* anatase TiO₂ (101) (bulk I41/amd, free-standing slab, 6 cation layers), p(2×1), clean surfaces, 2 Dy on Ti sites plus 1 O vacancy per 39 Å², dopants one cation layer below the surface: one-shot HSE06 on r2SCAN+rVV10 orbitals and geometries (remark: not checked against measurements) solution energy (taking up bixbyite Dy2O3 and giving off rutile TiO2) 0.901 eV per Dy